* MnNiTe [R3m]: PBEsol magnetization M 0.00 μ_B/atom
* Mg4CoSTe4 [I-4]: PBEsol formation enthalpy -0.65 eV per atom
* Sc3Hf2NbIr6 [Cmmm]: r2SCAN volume 16.8 A^3/atom
* Pd2In3 [P-3m1], -3% biaxial strain in the (10-10) plane: vdW-DF3-opt2 calculated E_gap 0.00 eV
* U2NiCdSn2 [P-6m2]: r2SCAN (remark: doubtful) volume 21.6 A^3/atom
* TaAlSi [P21/m], -0.75% biaxial strain in the (010) plane: CHGNet 0.3.0 (machine-learned potential) elastic strain energy 0.450 meV atom⁻¹, average in-plane stress (tensile positive) -0.601 GPa
* MnFe11Pt4Pd2Ni2 [I4mm]: PBEsol lattice parameter a 3.777 Å, lattice constant c 34.77 Å, density ρ 11.92 g/cc, mean nearest-neighbour (NN) spacing 2.522 Å
* Pb3STe2 [Immm], -1.5% biaxial strain in the (010) plane: PET-OMat-S (machine-learned potential) volume 31.8 A^3/atom